DFT (LDA) predicts that the (10-11) surface of lonsdaleite silicon (H-passivated thin film, t = 7.3 Å) has an electron affinity of 3.89 eV.

Measurements on undoped ZnSnO3 (R3c) find a band gap of 3.4 eV. DD-r²SCANH predicts that tin-site silver (AgSn) in LiNbO3-type zinc metastannate (space group R3c, #161) (sublattice concentration 1/8) (remark: doubtful: the run may have ended in a false, metastable or unconverged electronic or spin state) has a computed widest gap near the Fermi level of 1.257 eV and a computed gap between filled and empty levels of 0.000 eV.

TM gives Mg3AgIn12 (space group P4/mmm, #123) a density of states within about 0.4 eV of the Fermi level of 0.393 states/eV per atom.

DFT (PBEsol) predicts that Y2Mn3FeGe4 (space group C222, #21) has a density of states within about 0.4 eV of the Fermi level of 0.618 states/eV per atom, a spin polarisation near the Fermi level of -17.43 %, a largest spin moment on one atom of 2.100 μB and an energy of mixing from YMn2Ge2 and YFe2Ge2 in the I4/mmm structure of -4.014 meV/atom.

DFT (r2SCAN) gives sulfur-site chlorine (ClS) (site 3 of 3) in Zn6S5Te (space group R3, #146) (sublattice concentration 1/20) a substitution energy of 1.87 eV.

DFT (LDA) predicts that the (1 0 0) surface of hafnium oxide (space group Pmn2_1, #31) (film thickness 8.5 Å) has an ionization energy of 5.61 eV.

DFT (PBEsol) predicts that tin-site aluminum (AlSn) in ZnSnGe2O7 (space group C2, #5) (sublattice concentration 1/4) has a computed widest gap near the Fermi level of 2.220 eV and a computed gap between filled and empty levels of 0.000 eV.

DFT (LDA) predicts that aluminum-site tin (SnAl) (site 2 of 2) in InAlO3 (space group R3, #146) (sublattice concentration 1/8) has a computed widest gap near the Fermi level of 2.171 eV and a computed gap between filled and empty levels of 0.000 eV.